Simulation summary

r²SCAN gives La₄Pd₂Ag₅ (#10) an imaginary dielectric function ε_2 (interband only) at 3 eV of 9.1 and an imaginary dielectric function ε_2 (interband only) at 5 eV of 5.7.
r²SCAN predicts that Ni₄AuZn₃ (#51) has an imaginary dielectric function ε_2 (interband only) at 3 eV of 10 and an imaginary dielectric function ε_2 (interband only) at 5 eV of 6.2.
r²SCAN predicts that LaMg₆In₂ (#123) has an imaginary dielectric function ε_2 (interband only) at 0.5 eV of 65, an imaginary dielectric function ε_2 (interband only) at 0.75 eV of 49, an imaginary dielectric function ε_2 (interband only) at 1 eV of 52, an imaginary dielectric function ε_2 (interband only) at 1.25 eV of 51, an imaginary dielectric function ε_2 (interband only) at 1.5 eV of 36 and an imaginary dielectric function ε_2 (interband only) at 2 eV of 22.
r²SCAN gives Y₆As₂P₃S (#12) an imaginary dielectric function ε_2 (interband only) at 0.5 eV of 1.1, an imaginary dielectric function ε_2 (interband only) at 0.75 eV of 0.35, an imaginary dielectric function ε_2 (interband only) at 1 eV of 0.32, an imaginary dielectric function ε_2 (interband only) at 1.25 eV of 0.38, an imaginary dielectric function ε_2 (interband only) at 1.5 eV of 2.3 and an imaginary dielectric function ε_2 (interband only) at 2 eV of 7.2.
r²SCAN predicts that Zr4ZnGa (P4/mcc) has an imaginary dielectric function ε_2 (interband only) at 0.5 eV of 82, an imaginary dielectric function ε_2 (interband only) at 0.75 eV of 49, an imaginary dielectric function ε_2 (interband only) at 1 eV of 38, an imaginary dielectric function ε_2 (interband only) at 1.25 eV of 32, an imaginary dielectric function ε_2 (interband only) at 1.5 eV of 21 and an imaginary dielectric function ε_2 (interband only) at 2 eV of 21.
r²SCAN predicts that ScZr2Cu (I4/mmm) has an imaginary dielectric function ε_2 (interband only) at 3 eV of 12 and an imaginary dielectric function ε_2 (interband only) at 5 eV of 9.0.
r²SCAN predicts that La₂ZnN₂ (#139) has an imaginary dielectric function ε_2 (interband only) at 3 eV of 4.1 and an imaginary dielectric function ε_2 (interband only) at 5 eV of 5.9.
r²SCAN predicts that Y₃Co₂In (#123) has an imaginary dielectric function ε_2 (interband only) at 0.5 eV of 23, an imaginary dielectric function ε_2 (interband only) at 0.75 eV of 26, an imaginary dielectric function ε_2 (interband only) at 1 eV of 14, an imaginary dielectric function ε_2 (interband only) at 1.25 eV of 13, an imaginary dielectric function ε_2 (interband only) at 1.5 eV of 14 and an imaginary dielectric function ε_2 (interband only) at 2 eV of 18.
r²SCAN predicts that TaNb14Rh (Cmmm) has an imaginary dielectric function ε_2 (interband only) at 0.5 eV of 107, an imaginary dielectric function ε_2 (interband only) at 0.75 eV of 46, an imaginary dielectric function ε_2 (interband only) at 1 eV of 40, an imaginary dielectric function ε_2 (interband only) at 1.25 eV of 33, an imaginary dielectric function ε_2 (interband only) at 1.5 eV of 26 and an imaginary dielectric function ε_2 (interband only) at 2 eV of 23.
r²SCAN gives Ti4ZnN2 (Cmcm) an imaginary dielectric function ε_2 (interband only) at 0.5 eV of 50, an imaginary dielectric function ε_2 (interband only) at 0.75 eV of 40, an imaginary dielectric function ε_2 (interband only) at 1 eV of 33, an imaginary dielectric function ε_2 (interband only) at 1.25 eV of 28, an imaginary dielectric function ε_2 (interband only) at 1.5 eV of 22 and an imaginary dielectric function ε_2 (interband only) at 2 eV of 21.
r²SCAN predicts that MgCuIn (Pnma) has an imaginary dielectric function ε_2 (interband only) at 3 eV of 17 and an imaginary dielectric function ε_2 (interband only) at 5 eV of 3.4.
r2SCAN+rVV10 predicts that SiAsPo₃ (#148) has an imaginary dielectric function ε_2 (interband only) at 0.5 eV of 5.0, an imaginary dielectric function ε_2 (interband only) at 0.75 eV of 10, an imaginary dielectric function ε_2 (interband only) at 1 eV of 18, an imaginary dielectric function ε_2 (interband only) at 1.25 eV of 42, an imaginary dielectric function ε_2 (interband only) at 1.5 eV of 37 and an imaginary dielectric function ε_2 (interband only) at 2 eV of 34.
r²SCAN predicts that Ni₅SnSi (#123) has an imaginary dielectric function ε_2 (interband only) at 0.5 eV of 57, an imaginary dielectric function ε_2 (interband only) at 0.75 eV of 109, an imaginary dielectric function ε_2 (interband only) at 1 eV of 58, an imaginary dielectric function ε_2 (interband only) at 1.25 eV of 47, an imaginary dielectric function ε_2 (interband only) at 1.5 eV of 32 and an imaginary dielectric function ε_2 (interband only) at 2 eV of 16.
r²SCAN gives ErAu3 (Pmmn) an imaginary dielectric function ε_2 (interband only) at 3 eV of 7.2 and an imaginary dielectric function ε_2 (interband only) at 5 eV of 7.1.
r²SCAN gives Sc₆Rh₅Cu (#71) an imaginary dielectric function ε_2 (interband only) at 3 eV of 6.8 and an imaginary dielectric function ε_2 (interband only) at 5 eV of 13.
r²SCAN predicts that PdZn₂Al (#123) has an imaginary dielectric function ε_2 (interband only) at 0.5 eV of 28, an imaginary dielectric function ε_2 (interband only) at 0.75 eV of 16, an imaginary dielectric function ε_2 (interband only) at 1 eV of 10, an imaginary dielectric function ε_2 (interband only) at 1.25 eV of 16, an imaginary dielectric function ε_2 (interband only) at 1.5 eV of 23 and an imaginary dielectric function ε_2 (interband only) at 2 eV of 17.
r²SCAN gives Sc₅Ir₆In (#71) an imaginary dielectric function ε_2 (interband only) at 0.5 eV of 130, an imaginary dielectric function ε_2 (interband only) at 0.75 eV of 102, an imaginary dielectric function ε_2 (interband only) at 1 eV of 55, an imaginary dielectric function ε_2 (interband only) at 1.25 eV of 38, an imaginary dielectric function ε_2 (interband only) at 1.5 eV of 27 and an imaginary dielectric function ε_2 (interband only) at 2 eV of 15.
r²SCAN gives Li₂PdAl (#216) an imaginary dielectric function ε_2 (interband only) at 0.5 eV of 50, an imaginary dielectric function ε_2 (interband only) at 0.75 eV of 27, an imaginary dielectric function ε_2 (interband only) at 1 eV of 24, an imaginary dielectric function ε_2 (interband only) at 1.25 eV of 13, an imaginary dielectric function ε_2 (interband only) at 1.5 eV of 6.2 and an imaginary dielectric function ε_2 (interband only) at 2 eV of 3.6.
r²SCAN predicts that Sc₃Pt₄Al₇ (#12) has an imaginary dielectric function ε_2 (interband only) at 0.5 eV of 88, an imaginary dielectric function ε_2 (interband only) at 0.75 eV of 53, an imaginary dielectric function ε_2 (interband only) at 1 eV of 43, an imaginary dielectric function ε_2 (interband only) at 1.25 eV of 34, an imaginary dielectric function ε_2 (interband only) at 1.5 eV of 27 and an imaginary dielectric function ε_2 (interband only) at 2 eV of 18.
r²SCAN predicts that Sc₃Cu (#71) has an imaginary dielectric function ε_2 (interband only) at 3 eV of 9.0 and an imaginary dielectric function ε_2 (interband only) at 5 eV of 5.2.
r²SCAN gives RbZn13 (Fm-3c) an imaginary dielectric function ε_2 (interband only) at 0.5 eV of 28, an imaginary dielectric function ε_2 (interband only) at 0.75 eV of 72, an imaginary dielectric function ε_2 (interband only) at 1 eV of 71, an imaginary dielectric function ε_2 (interband only) at 1.25 eV of 79, an imaginary dielectric function ε_2 (interband only) at 1.5 eV of 53 and an imaginary dielectric function ε_2 (interband only) at 2 eV of 32.
r²SCAN gives Sr₂PtAu₃Ge₄ (#115) an imaginary dielectric function ε_2 (interband only) at 3 eV of 7.1 and an imaginary dielectric function ε_2 (interband only) at 5 eV of 6.6.
r²SCAN predicts that Zr2TiPdN (P4/mmm) has an imaginary dielectric function ε_2 (interband only) at 3 eV of 10 and an imaginary dielectric function ε_2 (interband only) at 5 eV of 8.3.
r2SCAN+U gives cubic perovskite SrNiO₃ an imaginary dielectric function ε_2 (interband only) at 0.5 eV of 28, an imaginary dielectric function ε_2 (interband only) at 0.75 eV of 13, an imaginary dielectric function ε_2 (interband only) at 1 eV of 13, an imaginary dielectric function ε_2 (interband only) at 1.25 eV of 10, an imaginary dielectric function ε_2 (interband only) at 1.5 eV of 7.0 and an imaginary dielectric function ε_2 (interband only) at 2 eV of 4.4.